DFT results

With PBEsol, we obtain for α-PbO2-type TiO2 with 4 Ta for Ti and 1 Ti vacancy in 16 formula units (relaxed to zero stress, lowest-energy configuration sampled) (remark: the same calculation in r2SCAN+rVV10 missed its lab check; the rutile cell can't hold a distortion that may lower it; these methods wrongly put other TiO2 phases below rutile; the α-PbO2-type cell's phonons weren't tested) a total energy with respect to the rutile phase of -7.0 meV per formula unit.

With r²SCAN+rVV10, we obtain for an anatase TiO2 supercell of 8 formula units with 1 Sc and 1 V substituting for Ti (relaxed to zero stress, lowest-energy configuration sampled) (remark: this method missed its lab check; these methods wrongly put other TiO2 phases below rutile) a total energy with respect to the rutile phase of 21.9 meV per formula unit.

With PBEsol, we obtain for oxygen-deficient brookite TiO2 with 1 O vacancy and 2 Ti-site Nd per 8 f.u. (relaxed to zero stress, lowest-energy configuration sampled) (remark: the same calculation in r2SCAN+rVV10 missed its lab check; the rutile cell is partly reconstructed; the brookite cell is probably only metastable; the brookite cell is partly reconstructed; these methods wrongly put other TiO2 phases below rutile; the brookite cell's phonons weren't tested) a total energy with respect to the rutile phase of -128.6 meV per formula unit.

With PBEsol, we obtain for brookite TiO2 with 4 La for Ti and 2 O vacancies in 8 formula units (relaxed to zero stress, lowest-energy configuration sampled) (remark: the same calculation in r2SCAN+rVV10 missed its lab check; the rutile cell is probably only metastable; the rutile cell is partly reconstructed; the brookite cell is probably only metastable; the brookite cell is partly reconstructed; these methods wrongly put other TiO2 phases below rutile; the brookite cell's phonons weren't tested) a total energy with respect to the rutile phase of -89.0 meV per formula unit.

Calculations on oxygen-deficient brookite TiO2 with 1 O vacancy and 2 Ti-site Er per 8 f.u. (relaxed to zero stress, lowest-energy configuration sampled) with r²SCAN+rVV10 (remark: this method missed its lab check; the brookite cell is partly reconstructed; these methods wrongly put other TiO2 phases below rutile; the brookite cell's phonons weren't tested) yield a total energy with respect to the rutile phase of -157.6 meV per formula unit.

With LDA, we obtain for the α-PbO2-type polymorph of TiO2 with 1 Sc-for-Ti and 1 Cl-for-O substitutions in 8 f.u. (relaxed to zero stress, lowest-energy configuration sampled) (remark: the same calculation in r2SCAN+rVV10 missed its lab check; these methods wrongly put other TiO2 phases below rutile; the α-PbO2-type cell's phonons weren't tested) a total energy with respect to the rutile phase of 22.4 meV per formula unit.

With r²SCAN+rVV10, we obtain for anatase TiO2 with 1 Zn for Ti and 1 O vacancy in 8 formula units (lowest arrangement found, stress-free) (remark: this method missed its lab check; these methods wrongly put other TiO2 phases below rutile) a total energy with respect to the rutile phase of 23.1 meV per formula unit.

Calculations on oxygen-deficient brookite TiO2 with 1 O vacancy and 2 Ti-site Bi per 8 f.u. (relaxed to zero stress, lowest-energy configuration sampled) with r²SCAN+rVV10 (remark: this method missed its lab check; the brookite cell is partly reconstructed; these methods wrongly put other TiO2 phases below rutile; the brookite cell's phonons weren't tested) yield a total energy with respect to the rutile phase of -81.2 meV per formula unit.

With HSE06 on r²SCAN+rVV10 geometries, we obtain for TiO2 (anatase, 8 f.u. cell, 2 Hf in place of Ti) (1 SQS cell, stress = 0) (remark: the same calculation in r2SCAN+rVV10 missed its lab check; these methods wrongly put other TiO2 phases below rutile) a total energy with respect to the rutile phase of -92.0 meV per formula unit.

With HSE06 on r²SCAN+rVV10 geometries, we obtain for Ti-site-substituted TiO2 of α-PbO2 type containing 3 Ge per 8-formula-unit cell (1 SQS cell, stress = 0) (remark: the same calculation in r2SCAN+rVV10 missed its lab check; these methods wrongly put other TiO2 phases below rutile; the α-PbO2-type cell's phonons weren't tested) a total energy with respect to the rutile phase of 13.5 meV per formula unit.

Calculations on anatase TiO2 with 1 Ce for Ti in 8 formula units (stress-free) with HSE06 on r²SCAN+rVV10 geometries (remark: the same calculation in r2SCAN+rVV10 missed its lab check; these methods wrongly put other TiO2 phases below rutile) yield a total energy with respect to the rutile phase of -96.0 meV per formula unit.

With HSE06 on r²SCAN+rVV10 geometries, we obtain for the α-PbO2-type polymorph of TiO2 with 2 Al-for-Ti and 2 Cl-for-O substitutions in 8 f.u. (relaxed to zero stress, lowest-energy configuration sampled) (remark: the same calculation in r2SCAN+rVV10 missed its lab check; the α-PbO2-type cell is partly reconstructed; these methods wrongly put other TiO2 phases below rutile; the α-PbO2-type cell's phonons weren't tested) a total energy with respect to the rutile phase of 42.9 meV per formula unit.

With r²SCAN+rVV10, we obtain for α-PbO2-type TiO2 with 4 Al for Ti and 4 Sb for Ti in 8 formula units (lowest arrangement found, stress-free) (remark: this method missed its lab check; these methods wrongly put other TiO2 phases below rutile; the α-PbO2-type cell's phonons weren't tested) a total energy with respect to the rutile phase of 11.6 meV per formula unit.

With LDA, we obtain for brookite TiO2 with 2 Lu for Ti and 1 O vacancy in 16 formula units (lowest arrangement found, stress-free) (remark: the same calculation in r2SCAN+rVV10 missed its lab check; the rutile cell can't hold a distortion that may lower it; these methods wrongly put other TiO2 phases below rutile; the brookite cell's phonons weren't tested) a total energy with respect to the rutile phase of -30.0 meV per formula unit.

With LDA, we obtain for α-PbO2-type TiO2 with 1 Y for Ti and 1 F for O in 16 formula units (lowest arrangement found, stress-free) (remark: the same calculation in r2SCAN+rVV10 missed its lab check; the rutile cell can't hold a distortion that may lower it; these methods wrongly put other TiO2 phases below rutile; the α-PbO2-type cell's phonons weren't tested) a total energy with respect to the rutile phase of -39.5 meV per formula unit.

With LDA, we obtain for TiO2 (anatase, 8 f.u. cell, 3 Sn in place of Ti) (1 SQS cell, stress = 0) (remark: the same calculation in r2SCAN+rVV10 missed its lab check; these methods wrongly put other TiO2 phases below rutile) a total energy with respect to the rutile phase of 54.9 meV per formula unit.

With PBEsol, we obtain for an α-PbO2-type TiO2 supercell of 12 formula units with 2 Ti replaced by Zn and another 4 by Ta (relaxed to zero stress, lowest-energy configuration sampled) (remark: the same calculation in r2SCAN+rVV10 missed its lab check; these methods wrongly put other TiO2 phases below rutile; the α-PbO2-type cell's phonons weren't tested) a total energy with respect to the rutile phase of -16.9 meV per formula unit.

Calculations on α-PbO2-type TiO2 with 2 Sc for Ti and 1 O vacancy in 12 formula units (lowest arrangement found, stress-free) with HSE06 on r²SCAN+rVV10 geometries (remark: the same calculation in r2SCAN+rVV10 missed its lab check; the rutile cell can't hold a distortion that may lower it; these methods wrongly put other TiO2 phases below rutile; the α-PbO2-type cell's phonons weren't tested) yield a total energy with respect to the rutile phase of -9.8 meV per formula unit.

With r²SCAN+rVV10, we obtain for an anatase TiO2 supercell of 8 formula units with 1 Ti replaced by La and 1 H added interstitially (relaxed to zero stress, lowest-energy configuration sampled) (remark: this method missed its lab check; the rutile cell is partly reconstructed; these methods wrongly put other TiO2 phases below rutile) a total energy with respect to the rutile phase of -33.6 meV per formula unit.

Calculations on (Ga, Ta) co-doped anatase TiO2 (1 Ga_Ti + 1 Ta_Ti in 16 f.u.) (relaxed to zero stress, lowest-energy configuration sampled) with LDA (remark: the same calculation in r2SCAN+rVV10 missed its lab check; these methods wrongly put other TiO2 phases below rutile) yield a total energy with respect to the rutile phase of -16.1 meV per formula unit.

Calculations on α-PbO2-type TiO2 with 1 In for Ti and 1 Cl for O in 8 formula units (lowest arrangement found, stress-free) with r²SCAN+rVV10 (remark: this method missed its lab check; these methods wrongly put other TiO2 phases below rutile; the α-PbO2-type cell's phonons weren't tested) yield a total energy with respect to the rutile phase of 25.1 meV per formula unit.

With r²SCAN+rVV10, we obtain for an α-PbO2-type TiO2 supercell of 8 formula units with 1 Ti replaced by In and another 1 by P (relaxed to zero stress, lowest-energy configuration sampled) (remark: this method missed its lab check; these methods wrongly put other TiO2 phases below rutile; the α-PbO2-type cell's phonons weren't tested) a total energy with respect to the rutile phase of -81.7 meV per formula unit.

Calculations on TiO2 (anatase, 8 f.u. cell, 1 Hf in place of Ti) (vanishing stress tensor) with PBEsol (remark: the same calculation in r2SCAN+rVV10 missed its lab check; these methods wrongly put other TiO2 phases below rutile) yield a total energy with respect to the rutile phase of -62.9 meV per formula unit.

Calculations on oxygen-deficient brookite TiO2 with 1 O vacancy and 2 Ti-site Ga per 8 f.u. (relaxed to zero stress, lowest-energy configuration sampled) with LDA (remark: the same calculation in r2SCAN+rVV10 missed its lab check; these methods wrongly put other TiO2 phases below rutile; the brookite cell's phonons weren't tested) yield a total energy with respect to the rutile phase of -26.0 meV per formula unit.